{"formula": "orthorhombic AuMnZrS4", "sg": "Imma", "xc": "PBEsol", "total magnetic moment per atom [μB per atom]": 0.52}
{"formula": "cubic Pt3Al", "sg": "Pm-3m", "case": "+1.6% equibiaxial strain in (110), other strain components zero", "xc": "PBEsol", "computed Eg [eV]": 0.00}
{"formula": "NaO2Br", "sg": "C2/c", "case": "on the lattice of NaO2Cl", "xc": "r2SCAN", "CBM effective mass [m_0]": 0.67}
{"formula": "orthorhombic Nb2WMo4", "sg": "Fmm2", "case": "under 4 GPa", "xc": "PET-OMat-S (machine-learned potential)", "V/N [Å³ per atom]": 16.2}
{"formula": "triclinic C3H5N9", "sg": "P-1", "case": "(001) plane strained biaxially by -2%", "xc": "HSE06+BSE", "binding energy Eb of the lowest-energy direct exciton [eV]": 1.516, "energy of the first bright exciton [eV]": 3.678, "refractive index at 589 nm including excitonic effects": 1.786}
{"formula": "Sr3VN3", "sg": "Cmcm", "xc": "SevenNet-0+D3(BJ) (machine-learned potential)", "E_form [eV per atom]": -1.00}
{"formula": "C3H5NSe2", "sg": "P-1", "xc": "HSE06+D3(BJ)", "CBM effective mass [m_0]": 3.00}
{"formula": "trigonal CaMgRh2Si2", "sg": "P-3m1", "xc": "mBEEF", "remark": "doubtful: it includes the strain energy of another functional's geometry", "E_form [eV per atom]": -0.76}
{"formula": "rhombohedral Al4Te2SeS", "sg": "R3m", "xc": "rVV10", "directionally averaged hole effective mass (harmonic mean) [m_0]": 0.351, "Hill-averaged shear modulus GH [GPa]": 16.78, "Young's modulus (Voigt–Reuss–Hill average) [GPa]": 42.33, "elastic modulus C11 [GPa]": 79.90, "elastic modulus C12 [GPa]": 22.38}
{"formula": "K2Au2ZrTe4", "sg": "C2", "xc": "LDA", "remark": "doubtful: it includes the strain energy of another functional's geometry", "ΔE relative to the C222 ordered structure (100% unlike pairs) [meV/atom]": 109.2}
{"formula": "orthorhombic MnFe8Pt", "sg": "Cmmm", "xc": "HLE17", "total magnetic moment per atom [μB per atom]": 2.56}
{"formula": "tetragonal Pu2Rh2In", "sg": "P4/mbm", "case": "uniaxially strained by +2.4% along [100]", "xc": "r2SCAN", "DOS within ~0.2 eV of EF [states/eV per atom]": 1.310, "spin polarization ratio near the Fermi energy [%]": 69.27, "largest atomic spin magnetic moment [μB]": 4.948}